DFT results

| Compound | Symmetry | Case | Method | Remark | Result | measured |
|---|---|---|---|---|---|---|
| MgAg2TeSe4 | Imma | +1% biaxial strain in the (010) plane | LDA | doubtful: the k-mesh, or the interpolation on it, may be too coarse | density of states within about 0.4 eV of the Fermi level 0.338 states/eV per atom | - |
| Fe<sub>3</sub>SrBa<sub>2</sub>O<sub>9</sub> | P-3m1 | +0.75% shear strain between [11-20] and [1-100] | PBEsol+DMFT | - | largest lasting moment of a d shell in the paramagnet 3.822 μB; largest instantaneous moment of a d shell 3.975 μB | - |
| FePt6Pd | Pmm2 | - | PBEsol+DMFT | - | calculated band gap 0.0 eV | - |
| Ba5AuZn4 | P4/mmm | +1.5% uniaxial strain along [100] | r²SCAN | doubtful | energy relative to the unstrained cell 1.006 meV/atom | - |
| Ga<sub>6</sub>Zr<sub>5</sub> | Cmmm | - | r²SCAN | - | volume 19 Å³/atom | - |
| PdPt<sub>7</sub> | Fm-3m | +0.75% biaxial strain in the (001) plane | PBEsol+DMFT | - | calculated band gap 0.0 eV | - |
| CuMoO<sub>4</sub> | Cmmm | - | GGA-PBEsol | doubtful | formation energy -1.4 eV/atom | CuMoO4 (P-1): formation enthalpy = -1.63 eV/atom (298 K) |
| TiNi2Si3 | I4/mmm | - | MS2 | - | density of states within about 0.4 eV of the Fermi level 0.441 states/eV per atom | - |